Crystal & Space group & Case & Method & Result \\
\hline
Ni$_{2}$IrSc$_{4}$ & R-3m, no. 166 & (0001) facet, d$_{slab}$ = 21.5 Å & PBEsol & DOS within ~0.2 eV of E$_{F}$ 0.529 states/eV per atom \\
Pd$_{3}$Sc$_{2}$Y & P4/mmm, no. 123 & (101) facet, d$_{slab}$ = 9.4 Å & PBEsol & DOS within ~0.2 eV of E$_{F}$ 0.691 states/eV per atom \\
Sr2GaSbP & P21/m & (100) surface, 20.9 Å film & r²SCAN & DOS within ~0.2 eV of E$_{F}$ 0.393 states/eV per atom \\
W$_{3}$VN$_{4}$ & Imm2, no. 44 & (100) facet, d$_{slab}$ = 7.1 Å & PBEsol & DOS within ~0.2 eV of E$_{F}$ 0.537 states/eV per atom \\
Mn$_{5}$Ta$_{4}$Ti & P4/mmm, no. 123 & - & PBEsol & DOS within ~0.2 eV of E$_{F}$ 0.616 states/eV per atom; shear modulus (VRH average) 100.9 GPa; E$_{VRH}$ 266.0 GPa; C$_{11}$ 458.1 GPa; C$_{12}$ 139.6 GPa; C$_{13}$ 135.8 GPa \\
Sr6Zn5Al & Cmmm & (100) surface, 8.1 Å film & WC & DOS within ~0.2 eV of E$_{F}$ 0.947 states/eV per atom \\
Sc2ZrCoCu2Al3 & Amm2 & (010) surface, 17.0 Å film & HISS & DOS within ~0.2 eV of E$_{F}$ 0.517 states/eV per atom \\
Nb4VC5 & - & (110) film, about 9 Å thick ({321} on the underlying cubic axes) & TM & DOS within ~0.2 eV of E$_{F}$ 0.443 states/eV per atom \\